formula	system	functional	greatest force pulling the CH3 back [eV/Å]	rise of the CH3 at the greatest force [Å]	angle of its flight from the normal (as the CH3 comes clear) [degrees]	kinetic energy of its lateral motion (as the CH3 comes clear) [eV]	kinetic energy of its rotation and vibration (as the CH3 comes clear) [eV]	kinetic energy of the slab (as the CH3 comes clear) [eV]
Si(111), with one CH3 on each top Si atom	recoil ejection of CH3 from the surface, kick along the outward normal to the group CH3 as a whole, which has 1 C-Si bond to the surface and whose C lies 0.40 Å below the highest atom, 1.15 nm² cell at 0 K, one trajectory after a recoil of 3.687 eV	r2SCAN molecular dynamics	2.70	0.530	1	0.00	0.00	0.19